First-principles data

Calculations on H_i defect in amorphous In-Si oxide, cation ratio In:Si = 5:1 (model 3 (155 atoms/cell)) with HISS + transition-state theory with r²SCAN prefactors (remark: a learned potential made the glass; the activation energy is too high, to judge by measurements on In-Ga-Zn oxides) yield a log10 D (cm²/s) at 400 °C, E_F at the CBM, with trapping in charge state -1 of -12.7.
Calculations on O-site vacancy in 1:3 In:Zn amorphous oxide (cation atomic ratio) (sample average) with HISS + transition-state theory with r²SCAN prefactors (remark: a learned potential made the glass; not checked against measurements) yield a lg(D / cm² s⁻¹) at 100 °C for q = +2 of -22.1, a lg(D / cm² s⁻¹) at 200 °C for q = +2 of -17.6, a lg(D / cm² s⁻¹) at 300 °C for q = +2 of -14.7 and a lg(D / cm² s⁻¹) at 400 °C for q = +2 of -12.7.
With DD-PBE0 + transition-state theory with r²SCAN prefactors, we obtain for H_i defect in amorphous Ga-Zn oxide, cation ratio Ga:Zn = 1:1 (model 8 (162 atoms/cell)) (remark: a learned potential made the glass; the activation energy is too high, to judge by measurements) a log10 D (cm²/s) at 100 °C, E_F at the CBM, with trapping in charge state -1 of -19.0.
With HISS + transition-state theory with r²SCAN prefactors, we obtain for interstitial H in amorphous In-Ga-Sn oxide (In:Ga:Sn = 4:1:1) (155-atom sample no. 5) (remark: a learned potential made the glass; the activation energy is too high, to judge by measurements on In-Ga-Zn oxides) a lg(D / cm² s⁻¹) at 100 °C for q = +1 of -20.5, a lg(D / cm² s⁻¹) at 200 °C for q = +1 of -16.5, a lg(D / cm² s⁻¹) at 300 °C for q = +1 of -13.8 and a lg(D / cm² s⁻¹) at 400 °C for q = +1 of -12.0.
Calculations on H_i defect in amorphous In-Si oxide, cation ratio In:Si = 14:1 (model 6 (152 atoms/cell)) with HSE06 + transition-state theory with r²SCAN prefactors (remark: a learned potential made the glass; the activation energy is too high, to judge by measurements on In-Ga-Zn oxides) yield a lg(D / cm² s⁻¹) at 100 °C for q = +1 of -18.8, a lg(D / cm² s⁻¹) at 200 °C for q = +1 of -15.0, a lg(D / cm² s⁻¹) at 300 °C for q = +1 of -12.7 and a lg(D / cm² s⁻¹) at 400 °C for q = +1 of -11.0.
With HISS + transition-state theory with r²SCAN prefactors, we obtain for V_O in amorphous In-Ga-Zn-O (In:Ga:Zn = 5:1:6 at. ratio) (model 3 (162 atoms/cell)) (remark: a learned potential made the glass; not checked against measurements; corrected for the glass's own relaxation) a lg(D / cm² s⁻¹) at 100 °C for q = +2 of -22.7.
Calculations on amorphous indium gallium zinc oxide (In:Ga:Zn = 3:2:1 in atomic ratio) with interstitial hydrogen (model 5 (174 atoms/cell)) with r²SCAN + transition-state theory (remark: a learned potential made the glass; the activation energy is too high, to judge by measurements) yield a lg(D / cm² s⁻¹) at 100 °C for q = +1 of -14.4, a lg(D / cm² s⁻¹) at 200 °C for q = +1 of -12.0 and a lg(D / cm² s⁻¹) at 300 °C for q = +1 of -10.3.